First-principles data

According to DFT (PBE), ZnB2ZrO6 in R-3 has a hole mass (harmonic mean over directions) of 1.311 m_e. According to SCAN, Mo2WS4Se2 in P3m1 (+2.25% axial strain in the [1-100] direction) has a hole mass (harmonic mean over directions) of 0.852 m_e. At the PBE+D3 level, lithium strontium tin sulfide (Li2SrSnS4) in I-42m shows a hole mass (harmonic mean over directions) of 0.800 m_e. At the DFT (PBEsol) level, ordered Ga0.5Al0.5P0.375As0.625 in Pm (+1.6% strain along [010], no Poisson relaxation) shows a hole mass (harmonic mean over directions) of 0.226 m_e, an energy relative to the unstrained cell of 2.389 meV/atom and a uniaxial stress, positive in tension of 2.153 GPa.